Calculated properties

1. amorphous indium-zinc oxide (1:3 In:Zn), O atom (bonded to 2 In and 2 Zn; 3.40 Å from the defect) at interstitial H (charge -1; as H on metal; nearest metals Zn at 1.6 Å, Zn at 2.4 Å, Zn at 2.4 Å, Zn at 2.7 Å and Zn at 3.2 Å): HSE06 on r²SCAN geometries (remark: such values missed their lab check; a learned potential made the glass; usually not the lowest form at this charge; includes a lasting rearrangement of the glass) quadrupole coupling C_Q of ¹⁷O 2.69 MHz
2. W(001)/orthorhombic Hf0.5Zr0.5O2/W(001) stack with 6.0 extra O atoms per nm², Zr atom (bonded to 6 O at 2.03 to 2.25 Å and 1 F at 2.09 Å; bonded to the added F; 3.2 Å into the orthorhombic Hf0.5Zr0.5O2 from the electrode's outer plane that the polarization points towards) at interstitial F (2.5 Å into the orthorhombic Hf0.5Zr0.5O2 from the electrode's outer plane that the polarization points towards) in a stack: PBEsol ΔSCF on r²SCAN geometries (remark: atoms' shifts narrowly missed their lab check; one small model of the interface; the stack has a lower, rebuilt form; includes a wider rearrangement of the stack; a final state screened by an electron from the metal, up to 1 eV under the poorly screened one; the oxide's binding energies are probably too high) difference of the Zr 3d binding energy from that of gaseous ZrF4 (the solid's counted from the Fermi level, and the gas's from the vacuum level) -9.10 eV